{"compound": "gas-phase reaction MoCl5Br → MoCl5 + Br", "method": "PBE0-D3(BJ)", "Mo-Br bond length to the leaving ligand in the reactant [Å]": 2.432, "total Wiberg-Mayer bond index to the leaving ligand": 0.99, "relaxed force constant of the bond that breaks [N/m]": 166, "atoms-in-molecules (AIM) charge on the leaving ligand in the reactant [e]": -0.30, "De (frozen fragment geometries) [kJ/mol]": 185}